First-principles data

At the HSE06 ΔSCF on r2SCAN+rVV10 geometries level, a B atom (in BCl; bonded to Cl, and to 3 O of the surface) of the adsorbed product of the step O-H* + O-BCl2* → (O)2BCl* + HCl (earlier: BCl3 binds at O-H and loses Cl as HCl) on hydroxylated α-Al₂O₃(0001) termination with 15.3 μ-OH/nm² (at a coverage of 0.73/nm²) (remark: not checked against measurements; the product may have lower forms) shows a core-level B 1s binding-energy shift (relative to B bonded to 3 Cl in gaseous BCl3) of -3.42 eV.

At the HSE06 + a hydrogenic model with r2SCAN's band mass level, a Se substitutional on N (Se_N) in ordered In₀.₁₂₅Al₀.₈₇₅N (space group Cm) (chemically ordered alloy, 2a site, 4 Al neighbors, mean bond length 1.94 Å) (remark: the host's gap may be too narrow; this method missed its lab check) shows a transition level above valence band (+1/0) of 4.49 eV and a transition level below conduction band (+1/0) of 0.05 eV.

According to DFT (PBEsol), the band of the C-H stretch of CH3 bonded to Si (one mode per cell) at the reacting site after the step SiMe2(NMe2)2 → SiMe2(NMe2)* + NMe2* on clean (1̄11) facet of m-HfO₂ (1.3 nm² supercell) (remark: the product may have lower forms) has a mean length of the stretching bonds of 1.105 Å.

According to rev-vdW-DF2, Si₂H₆ on Ni/Si-terminated NiSi(111) with 8.6 preadsorbed CO per nm² (1.16 nm² surface supercell) (remark: this method missed its lab check on clean surfaces; the surface itself rearranges; an adsorbed state may be short-lived; it binds differently on the clean surface) has a change in adsorption energy from the clean surface (positive if weaker) of 0.11 eV.